DFT results

Sn<sub>6</sub>Ta<sub>6</sub>Zr (P6/mmm, hexagonal)
functional: r²SCAN
interband ε<sub>2</sub> at 0.5 eV: 41
interband ε<sub>2</sub> at 0.75 eV: 46
interband ε<sub>2</sub> at 1 eV: 37
interband ε<sub>2</sub> at 1.25 eV: 27
interband ε<sub>2</sub> at 1.5 eV: 28
interband ε<sub>2</sub> at 2 eV: 21

AuLaZn<sub>2</sub> (Amm2, orthorhombic)
functional: r²SCAN
interband ε<sub>2</sub> at 3 eV: 10
interband ε<sub>2</sub> at 5 eV: 6.2